Computed values

## Sc3Pt2 (space group R-3, No. 148)
r2SCAN results
resistivity times mean free path along worst axis: 27.6 ×10⁻¹⁶ Ω m²